DFT results

r²SCAN with independent particles and HSE06's gap, where absorption reaches 1 per μm run on NaBa2Mg2Sb2As (#194), gap: HSE06, wavelength: 589, thickness: 50 (remark: by direct transitions alone, 0.54 eV above the indirect gap) finished: photon energy at which the absorption coefficient reaches 1 μm⁻¹ = 1.88 eV
DFT-PBEsol run on Pd3HgCd2 (#123), wavelength: 800, thickness: 10 finished: smallest eigenvalue of the plasma frequency tensor = 6.08 eV, spectral reflectance at 800 nm = 68 %, LSPR quality factor −ε′/ε″ (λ = 800 nm) = 0.81, lightness index L* = 78, a* = 0.00, b* color value (+ yellow, − blue) = 4
Boltzmann equation in PET-MAD, on a structure that the potential relaxed and DFT didn't run on Na2Nb2TeS3 (#6), temperature: 300 finished: coherence (tunnelling) conductivity normalised to total κ_L at room temperature (BTE, MLIP force constants) = 2 %, proportion of heat-carrying phonon scattering due to 4-phonon interactions at room temperature (Peierls-Boltzmann equation, machine-learning force field) = 8 %, mean free path above which phonons carry half of the heat at room temperature (Boltzmann transport, machine-learned potential) = 33.7 nm
PET-OMAD, anharmonic (SCPH), static frequency at 300 K, on a structure that the potential relaxed and DFT didn't run on KNaAl2Te4 (I422), temperature: 300 finished: static frequency of the lowest-lying zone-centre optic mode at room temperature by SCPH with a machine-learning interatomic potential = 50 cm^-1
DFT-r2SCAN run on CuMgS4 (#14) finished: density = 3.35 g cm⁻³, energy relative to the most stable decomposition products = 60 meV per atom, E_coh = 3.50 eV/atom, total DOS at the Fermi energy = 0.29 per eV per atom
DFT-PBE run on MgZnSn (F-43m) finished: total magnetic moment per atom = 0.00 μB per atom
r²SCAN with independent particles and G0W0's gap, at long wavelengths run on BaSbS3 (#14), gap: G0W0, wavelength: 589, thickness: 500 finished: static refractive index in the independent-particle approximation = 2.22, long-wavelength birefringence in the independent-particle approximation = 0.054
DFT-r2SCAN run on Ho2CrO6 (#11), no spin (remark: 4f levels left out) finished: calculated band gap = 2.07 eV
DFT-r2SCAN run on K3BaMgSi (#129) finished: energy relative to the most stable decomposition products = 38 meV per atom, total DOS at the Fermi energy = 0.51 per eV per atom
HSE06 with spin-orbit coupling run on Bi4Po3 (R-3m) finished: E_g (HSE06+SOC) = 0.00 eV, signed inversion gap at the HSE06 level (positive if normal, negative if inverted) = -0.37 eV, topological gap (HSE06) = 0.00 eV
DFT-HSE06 run on Ca7Mg5Te4O24 (#81) finished: calculated band gap = 5.07 eV
DFT-r2SCAN run on ordered Hf0.5Zr0.5O2 (#4) finished: calculated band gap = 4.59 eV